Calculated properties

When HgCd2S2Se(11-20) in #156 (slab thickness = 4.2 Å) is calculated with PET-OMat-S (machine-learned potential), the surface energy is 0.2 J/m2.
When WTaS3Se in #156 is calculated with r²SCAN+D3(BJ)-ATM+SOC, the density of states within about 0.4 eV of the Fermi level is 0.316 states/eV per atom.